Computed values

Q: What does DFT-HSE06 give for a Li-for-Zr substitution (LiZr) in monoclinic zirconia (charge -2, spin 1/2, about C1 symmetry, nucleus: Zr with 7 O at 2.05 to 2.27 Å, 4.77 Å from the atom with the most spin) (remark: this charge is never the stable one; the isotropic part lacks core polarization)?
A: The ⁹¹Zr anisotropic hyperfine coupling constant b (A∥ = a + 2b) is -0.66 MHz.

Q: What does PBEsol on HSE06 geometries give for Sr on Hf's site next to Ti on Hf's site in HfZrO4 [Pc] (polar orthorhombic phase, Hf and Zr in alternate (001) planes, charge -1, spin 1/2, about C1 symmetry, nucleus: Zr with 7 O at 2.02 to 2.30 Å, 3.97 Å from the atom with the most spin) (remark: this charge is never the stable one; the isotropic part lacks core polarization)?
A: The ⁹¹Zr anisotropic hyperfine coupling constant b (A∥ = a + 2b) is -5.95 MHz.

Q: What does r2SCAN on HSE06 geometries give for an Y–Y defect pair (YZr–YZr) in zircon (ZrSiO₄) (charge -1, spin 1/2, about Cs symmetry, nucleus: Zr with 8 O at 2.12 to 2.30 Å, 4.1 Å from the atom with the most spin) (remark: the isotropic part lacks core polarization; in a test radical the isotropic part was over 25% off the all-electron value)?
A: The ⁹¹Zr anisotropic hyperfine coupling constant b (A∥ = a + 2b) is -0.24 MHz.